| compound | system | method | remark | result |
|---|---|---|---|---|
| SiO adsorbed on the Co/Si-terminated CoSi(100) surface | - | r²SCAN+rVV10//rev-vdW-DF2 | the same calculation in rev-vdW-DF2 missed its lab check; the slab's lower magnetic state isn't used | binding energy to the surface (negative if bound) -3.04 eV; formation energy taking H2O(g), SiH4(g) and H2(g) as reference states -1.29 eV |
| amorphous InGaZnO4 with 6.9 OH per nm² | reaction [C6H6N]* + HfCl4 → Cl* + [C6H6N]HfCl3 at a full inhibitor layer of aniline (bound by aniline + OH* → C6H6N* + H2O; 4.3 per nm²), less one molecule per cell,, 1.16 nm² cell | rev-vdW-DF2//r²SCAN+rVV10 | not checked against measurements; one patch of a glass that a learned potential made; the separated products may be too high; the slab has a lower form | E(separated products) − E(separated reactants) 0.47 eV |